Calculations on wurtzite GaN (under biaxial strain of +1% in the (101̄0) plane) with Tersoff (force field) yield a min. optical phonon freq. at Γ (imag. as negative) of 154.2 cm-1.